[r2SCAN+U] MnSb2O4 (P42/mbc): vibrational free energy at 50 K = 56 meV per atom, vibrational free energy at 100 K = 53 meV per atom, vibrational free energy at 200 K = 39 meV per atom, vibrational free energy at 298 K = 17 meV per atom, vibrational free energy at 600 K = -88 meV per atom, vibrational free energy at 1000 K = -283 meV per atom
[r2SCAN+U] Sr2MnWO6 (P21/c): vibrational free energy at 50 K = 57 meV per atom, vibrational free energy at 100 K = 55 meV per atom, vibrational free energy at 200 K = 43 meV per atom, vibrational free energy at 298 K = 23 meV per atom, vibrational free energy at 600 K = -77 meV per atom, vibrational free energy at 1000 K = -266 meV per atom
[r2SCAN meta-GGA] B19 RhMo: vibrational free energy at 50 K = 32 meV per atom, vibrational free energy at 100 K = 30 meV per atom, vibrational free energy at 200 K = 14 meV per atom, vibrational free energy at 298 K = -13 meV per atom, vibrational free energy at 600 K = -138 meV per atom, vibrational free energy at 1000 K = -364 meV per atom
[r2SCAN+U] Co2TeO6 (P42/mnm): vibrational free energy at 50 K = 85 meV per atom, vibrational free energy at 100 K = 84 meV per atom, vibrational free energy at 200 K = 79 meV per atom, vibrational free energy at 298 K = 68 meV per atom, vibrational free energy at 600 K = 3 meV per atom, vibrational free energy at 1000 K = -137 meV per atom
[r2SCAN meta-GGA] Yb2O2S (P-3m1): vibrational free energy at 50 K = 49 meV per atom, vibrational free energy at 100 K = 47 meV per atom, vibrational free energy at 200 K = 34 meV per atom, vibrational free energy at 298 K = 12 meV per atom, vibrational free energy at 600 K = -94 meV per atom, vibrational free energy at 1000 K = -292 meV per atom
[r2SCAN meta-GGA] Rh₄SrSi₃ (P4/mmm): vibrational free energy at 50 K = 42 meV per atom, vibrational free energy at 100 K = 39 meV per atom, vibrational free energy at 200 K = 25 meV per atom, vibrational free energy at 298 K = 1 meV per atom, vibrational free energy at 600 K = -112 meV per atom, vibrational free energy at 1000 K = -322 meV per atom
[r2SCAN meta-GGA] ZnAgF₃ (R3̄): vibrational free energy at 50 K = 38 meV per atom, vibrational free energy at 100 K = 34 meV per atom, vibrational free energy at 200 K = 16 meV per atom, vibrational free energy at 298 K = -13 meV per atom, vibrational free energy at 600 K = -141 meV per atom, vibrational free energy at 1000 K = -369 meV per atom
[r2SCAN+rVV10] full-Heusler AuBa₂Sb: vibrational free energy at 50 K = 10 meV per atom, vibrational free energy at 100 K = -2 meV per atom, vibrational free energy at 200 K = -41 meV per atom, vibrational free energy at 298 K = -93 meV per atom, vibrational free energy at 600 K = -296 meV per atom, vibrational free energy at 1000 K = -626 meV per atom